Simulation summary

Li2O2 (C2/m) by r2SCAN -> stiffness matrix element C46 4.2 GPa
MoCo5 (P-62m, #189) by r2SCAN -> electric field gradient V_zz at Mo 2.78 ×10²¹ V/m², EFG asymmetry (Mo) 0.00, magnitude of e²qQ/h at the Mo site 1.48 MHz, highest ν_NQR(Mo) 0.444 MHz
Sr3Ni2O6 (I4/mmm, #139) by r2SCAN -> mean atomic spin moment of nickel including its induced spin density 0.97 μB
Y6AgS4 (Cmcm, #63) by r2SCAN -> imaginary part of the dielectric constant due to interband transitions at 3 eV 4.9, imaginary part of the dielectric constant due to interband transitions at 5 eV 4.5